DFT results

According to r2SCAN on HSE06 geometries, manganese substituting for gallium complexed with a vacant nitrogen site (Mn_{Ga}–Va_{N}) in wurtzite GaN in P6_3mc, no. 186 (charge 0, spin 5/2, about Cs symmetry, nucleus: Ga with 4 N at 1.92 to 1.96 Å, 3.29 Å from the atom with the most spin, mean of 2 alike) has a ⁶⁹Ga quadrupolar coupling constant CQ of -7.37 MHz and a Voronoi spin population of the atom of 0.008 electrons. At the HSE06 level, aluminum substituting for gallium complexed with zinc substituting for gallium (Al_{Ga}–Zn_{Ga}) in monoclinic Ga2O3 (charge +1, spin 1, on the Ga site with 4 O at a mean 1.84 Å and the Ga site with 6 O at a mean 2.00 Å, about C1 symmetry, nucleus: Ga with 4 O at 1.82 to 1.92 Å, 1.92 Å from the atom with the most spin) shows a ⁶⁹Ga quadrupolar coupling constant CQ of 31.1 MHz, a η of 0.61, a Voronoi spin population of the atom of -0.006 electrons, a PAW-sphere s spin population of the atom of -0.004 electrons, a local p-channel spin population (PAW-sphere projection) of -0.008 electrons and a Nd↑ − Nd↓ in the atom's PAW sphere of 0.003 electrons.